crystal & symmetry & case & functional & density of states within about 0.2 eV of the Fermi level [states/eV per atom] \\
\hline
monoclinic AsHgSbSn$_3$ & P2$_1$/m, #11 & (010)-oriented surface, 8.2 Å film & HISS & 0.254 \\